With PBEsol, we obtain for LiTl₂TiCl₆ (10-10) (R-3) (8.0-Å-thick slab) an electronic density of states near the Fermi level (within about 0.2 eV) of 0.556 states/eV per atom, a spin polarization near E_F of 99.97 % and a largest atomic spin magnetic moment of 1.028 Bohr magnetons.
Calculations on LaCrF₆ (001) (Fm-3m) (4.2-Å-thick slab) with r2SCAN yield an ionization potential (IP) of 5.88 eV.
With PET-MAD-S 1.6+D3(BJ) (machine-learned potential), we obtain for Pd₃V₂S₈ (P-3m1) (remark: doubtful: it relaxed to a cell whose proportions differ from the given one's by over 8%) an elastic tensor component C44 of 12.00 GPa and a Poisson's ratio (Voigt–Reuss–Hill average) of 0.334.
Calculations on the Au_Al defect (site 1 of 3) in orthorhombic MnAl₆ (substituted fraction x = 1/24) with PBEsol yield an electronic density of states near the Fermi level (within about 0.4 eV) of 0.427 states/eV per atom.